Sn3Ge [P-4m2], (110) surface; r2SCAN meta-GGA; valence band maximum below the vacuum level: 4.7 eV
NiAs-type nickel(II) telluride [P6$_{3}$/mmc]; r²SCAN+rVV10, from the optical spectrum; intraband plasma energy ħω_p: 5.76 eV
rutile (titanium dioxide), temperature: 900, bands: hse06, carriers: holes, doping: 19; strained cells' levels (r²SCAN, without spin-orbit coupling); valence-band deformation potential: 1.3 eV
Si$_{3}$C$_{2}$S$_{2}$ [P4$_{2}$/nmc]; r²SCAN+D4; phononic thermal conductivity κ$_{ph}$ parallel to the crystallographic a axis at 300 K from the BTE at the r2SCAN level: 158.67 W/(m·K); κ$_{ph}$(300 K) parallel to b from the Peierls–Boltzmann equation at the r²SCAN level: 158.67 W/(m·K); r2SCAN BTE lattice thermal conductivity along c at 300 K: 4.10 W/(m·K); fractional four-phonon contribution to the inverse lifetime of heat-carrying phonons at 300 K from Boltzmann transport theory at the r2SCAN level: 3.0 %; MFP below which phonons contribute 50% of κ$_{lat}$ at 300 K (r²SCAN, BTE): 199.9 nm; average LTC at 300 K excluding isotope scattering, from r2SCAN Boltzmann transport calculations: 116.32 W/(m·K)
AlCuSi$_{2}$As$_{4}$ [P$\bar{4}$2c]; r2SCAN meta-GGA; electronic part of the relative permittivity at the r²SCAN level: 12.53
ordered Sb$_{2}$Te$_{0.5}$Se$_{2.5}$ [P2$_{1}$/m]; r²SCAN+rVV10; magnetic moment: 0.0 μB per atom
ordered Mg$_{0.75}$Hg$_{0.25}$Te [P$\bar{4}$3m], (331)-oriented surface; r2SCAN meta-GGA; surface formation energy: 0.4 J/m²
Zr$_{2}$Si$_{3}$ [I$\bar{4}$m2], (110)-oriented surface; r2SCAN meta-GGA; surface formation energy: 1.7 J/m²
SnGa$_{2}$CdP$_{4}$ [I$\bar{4}$2m]; r²SCAN+rVV10; maximum directional lattice thermal conductivity at 300 K from the Boltzmann transport equation with r2SCAN: 27.38 W/(m·K)
SbOCl$_{2}$ [Cm]; HSE06+D3; formation energy: -0.9 eV per atom
Zr$_{2}$H$_{3}$S$_{2}$ [R3m]; r2SCAN meta-GGA; theoretical density: 4.86 g/cc; formation energy with respect to competing phases: 90 meV atom⁻¹; atomization energy per atom: 4.52 eV per atom; density of states at the Fermi level: 0.55 per eV per atom
BiAuBa$_{2}$ [Fm$\bar{3}$m]; strained cells' levels (r²SCAN, without spin-orbit coupling); deformation potential constant E$_{1}$ for electrons: 2.9 eV
cubic pyrochlore calcium pyrotantalate; G0W0 with spin-orbit coupling; theoretical energy gap: 4.6 eV
Mo$_{6}$Nb$_{8}$O$_{7}$ [P4/mmm]; HSE06 hybrid DFT; theoretical energy gap: 0.0 eV
ferroelectric LiNbO3 [R3c], (01-12) surface; r2SCAN meta-GGA; surface formation energy: 0.9 J/m²
AlIr$_{2}$Sb$_{3}$Te$_{2}$ [Pc], (010)-oriented surface; r2SCAN meta-GGA; surface formation energy: 1.5 J/m²